Crystal; Space group; Case; Method; Remark; Result
Y2MoO6(100) covered by Ga2AsP(001) [zincblende (100)]; -; -; r2SCAN+rVV10; -; "work of separation (WoS) 0.742 J/m²; minimum atom–atom distance between film and substrate 1.96 angstrom; interface dipole (ID) 0.684 eV"
ZrIr3(111) covered by TiIr3(111); -; -; r2SCAN+rVV10; -; "work of separation (WoS) 6.05 J/m²; minimum atom–atom distance between film and substrate 2.70 angstrom; contact potential V_c 0.202 eV"
D03 GaFe3; No. 225; (110) face; r2SCAN; -; surface formation energy 1.87 J/m²
I-4 ZnGa2Te4(100) on Fd-3m Si(100); -; -; r2SCAN+rVV10; -; "minimum atom–atom distance between film and substrate 2.47 angstrom; interface dipole (ID) 0.499 eV"
tetragonal ZrO2(101) covered by Cu2CdSnTe4(101); -; -; r2SCAN+rVV10; -; "work of separation (WoS) 0.661 J/m²; minimum atom–atom distance between film and substrate 1.97 angstrom; interface dipole (ID) 0.940 eV"
Ca2Ge(100)/BaSe(100) interface; -; -; r2SCAN+rVV10 with HSE06 band edges; -; "valence-band edge of Ca2Ge above that of BaSe 2.32 eV; conduction-band edge of Ca2Ge above that of BaSe 0.345 eV"
Co2FeGa(110) covered by YZn(110); -; -; r2SCAN+rVV10; -; "work of separation (WoS) 3.09 J/m²; minimum atom–atom distance between film and substrate 2.40 angstrom; contact potential V_c -1.04 eV"
As2O5(110) covered by bcc W(110); -; -; r2SCAN+rVV10; this method failed a lab check: work of separation; work of separation (WoS) 2.54 J/m²
Ga0.5Al0.5N–AlN heterointerface, coherently strained to (10−10)-oriented AlN; -; -; HSE06 + spin-orbit coupling; this method failed a lab check: barrier for holes; valence-band edge of Ga0.5Al0.5N above that of AlN 0.456 eV
BeO(11-20)/MgF2(100) interface; -; -; r2SCAN+rVV10 with HSE06 band edges; -; "valence-band edge of BeO above that of MgF2 2.48 eV; conduction-band edge of BeO above that of MgF2 2.45 eV"
Ba2ZnAs2(010) covered by Sn(100); -; -; r2SCAN+rVV10; -; "minimum atom–atom distance between film and substrate 2.79 angstrom; interface dipole (ID) 2.03 eV"
hexagonal GaN(10-10) covered by MoP(10-10); -; -; r2SCAN+rVV10; -; "minimum atom–atom distance between film and substrate 1.80 angstrom; interface dipole (ID) 1.78 eV"